1. low-density a-InGaZnO4 (ρ = 5.24 g/cm³), O atom (bonded to 1 In, 1 Ga and 1 Zn; 2.92 Å from the defect) at an O vacancy holding one H (charge -1; as H on metal; the missing O was bonded to 1 In, 1 Ga and 1 Zn; nearest metals Ga at 1.7 Å, Zn at 1.9 Å, Zn at 2.9 Å, In at 3.2 Å and In at 3.6 Å): r²SCAN (remark: not checked against measurements; a learned potential made the glass; it may ionize in a larger cell; metals trap two of the electrons, and in HSE06 such forms are almost never as stable as charge +1; without the cell's charged background, about 0.2 eV higher per unit of positive charge; with the core hole its sign may differ) O 1s BE shift (initial state only) vs. mean O BE of the defect-free film -0.34 eV, initial-state oxygen 1s core-electron binding energy minus that of the same atom without the defect -0.17 eV
2. Y–O bond cleavage in Y(OH)2(H2O)-OY(OH)2(H2O) (a cluster model of Y2O3) by H3PO4 in aqueous solution, 3 additional explicit water molecules, 1 M etchant, pathway in which the metal first binds the incoming group: ωB97M-V/SMD//B3LYP-D4 (remark: this method missed its lab check; includes the metal's uptake of water; the metal may hold too few waters; forms with a further bridge, which can be much lower, were left out) Gibbs energy of the fourth intermediate relative to the separated reactants (with the bond whole and a new group other than water on the metal, 25 °C) -160.8 kJ/mol, free energy of TS5 (Y-O bond breaking) at 25 °C with respect to the separated reactants -107.8 kJ/mol, ΔG_PC relative to isolated reactants (T = 25 °C) -114.5 kJ/mol
3. clean 2×1 surface of pseudomorphic Si0.5Ge0.5(001) with the Si in-plane lattice parameter (in-plane strain −2.0%), reaction SiH2Cl2(g) → SiHCl2* + H* (dissociative adsorption) at the two atoms of one dimer (bare Si and bare Si), 2.36 nm² supercell: transition-state theory on rev-vdW-DF2//r2SCAN+rVV10 (remark: r2SCAN+rVV10 missed its lab check on barriers; one random arrangement of the alloy) log₁₀ of the rate of crossing the barrier from the gas, per free site, in s⁻¹, at p = 1 Torr and T = 400 °C 1.4, log₁₀ of the rate of crossing the barrier from the gas, per free site, in s⁻¹, at p = 1 Torr and T = 600 °C 1.4, log₁₀ of the rate of crossing the barrier from the gas, per free site, in s⁻¹, at p = 1 Torr and T = 800 °C 1.5, log₁₀ of the rate of crossing the barrier from the gas, per free site, in s⁻¹, at p = 1 Torr and T = 1000 °C 1.5, log10 k (s⁻¹) for barrier crossing from the adsorbed state, 400 °C 9.3, log10 k (s⁻¹) for barrier crossing from the adsorbed state, 600 °C 9.9
4. a-In-Ga-O (In:Ga = 1:5) containing an H_i defect, mean over samples: r2SCAN + transition-state theory (remark: a learned potential made the glass; the activation energy is too high, to judge by measurements) log10 of the defect diffusion coefficient in cm²/s for charge state +1 at 100 °C -19.5, log10 of the defect diffusion coefficient in cm²/s for charge state +1 at 200 °C -15.7, log10 of the defect diffusion coefficient in cm²/s for charge state +1 at 300 °C -13.2, log10 of the defect diffusion coefficient in cm²/s for charge state +1 at 400 °C -11.5
5. TiSi2 (Fddd, #70), substrate-free layer, 2.98 nm thick, parallel to the (001) plane, a < b < c, 14 atomic layers thick: r²SCAN (remark: this method missed its lab check on elements' work functions) Φ 3.60 eV
6. K single atom + V_S(top) + V_S(bottom), nearest pair, in free-standing 1T-PtS2 monolayer: RPBE on r2SCAN+rVV10 geometries (remark: the same calculation in r2SCAN+rVV10 missed its lab check; the empty opening is metastable) binding energy at the global-minimum site with respect to the free atom, positive if bound 2.65 eV, transition-state energy relative to the isolated atom, for passage through the sheet 1.29 eV, energy relative to an adatom on the pristine sheet at its deepest site -0.99 eV, ΔE_TS for passing through the sheet (ref. adatom on pristine sheet) 2.94 eV
7. bare (110)-oriented tungsten surface, ordered monolayer of the alkyne C12H5F17 (R-C≡CH → RCC* + ½ H2, R = 1H,1H,2H,2H-perfluorodecyl): rev-vdW-DF2 (remark: not checked against measurements; a small difference, which magnifies errors) reaction energy per additional molecule as coverage goes from 2.36 to 2.83 nm⁻² (negative if favourable) -4.1 eV, reaction energy per additional molecule as coverage goes from 2.83 to 3.54 nm⁻² (negative if favourable) -5.3 eV
8. gas-phase reaction ZrCl3(OSiH3) → ZrCl3 + OSiH3: a collision-limit estimate on r2SCAN-D4//PBE0-D3(BJ) (remark: not checked against measurements) maximum possible log10 k∞ at 200 °C, k∞ in s⁻¹ -40.5, maximum possible log10 k∞ at 300 °C, k∞ in s⁻¹ -30.1, maximum possible log10 k∞ at 400 °C, k∞ in s⁻¹ -22.9